Simulation summary

With r2SCAN+rVV10, we obtain for a neutral Sb atom on N's site in GaN(0001)-2×2, N adatom structure, H-covered (1.05 nm² supercell) (remark: this method missed its lab check; includes a rearrangement of the surface) a segregation energy from the sixth atomic layer to an adatom's place (negative if favourable) of -5.81 eV, a segregation energy from the sixth atomic layer to the second atomic layer (negative if favourable) of -6.52 eV and a segregation energy from the sixth atomic layer to the fourth atomic layer (negative if favourable) of -0.56 eV.